DFT results

reaction CH2C(O)O* + O* → CHC(O)O* + OH* on the Ir(100) surface by harmonic transition-state theory on rev-vdW-DF2 (remark: this method missed its lab check on barriers) => common logarithm of the rate constant of the forward reaction in s⁻¹ per site, at 200 °C and unit coverages 1.8, common logarithm of the rate constant of the forward reaction in s⁻¹ per site, at 300 °C and unit coverages 3.8, common logarithm of the rate constant of the forward reaction in s⁻¹ per site, at 400 °C and unit coverages 5.1, log10 of the reverse reaction rate per site in s⁻¹ at unit coverages and 300 °C 1.1
the reaction C2H6* → 2 CH3* on Rh(100) by harmonic transition-state theory on r²SCAN+rVV10//rev-vdW-DF2 (remark: the same calculation in rev-vdW-DF2 missed its lab check on barriers) => log10 of the rate constant of the forward reaction in s⁻¹ at 200 °C -4.3, log10 of the rate constant of the forward reaction in s⁻¹ at 300 °C -1.5, log10 of the rate constant of the forward reaction in s⁻¹ at 400 °C 0.4, log10 of the reverse reaction rate per site in s⁻¹ at unit coverages and 300 °C -2.3, log10 of the fraction of gas-phase collisions with the surface that lead to reaction at 300 °C -12.1
CH3CH2I* → CH2CH2I* + H* on Ru(0001) precovered with 1.3 hfac nm⁻², 1.59 nm² cell, hfac: hexafluoroacetylacetonate by harmonic transition-state theory on r²SCAN+rVV10//rev-vdW-DF2 (remark: the same calculation in rev-vdW-DF2 missed its lab check on clean surfaces' barriers; may be too fast, as any rise to the separated fragments isn't counted; a reactant or product has no intact minimum; further bonds break past the saddle) => log10 of the rate constant of the forward reaction in s⁻¹ at 200 °C 11.0, log10 of the rate constant of the forward reaction in s⁻¹ at 300 °C 11.4, log10 of the rate constant of the forward reaction in s⁻¹ at 400 °C 11.7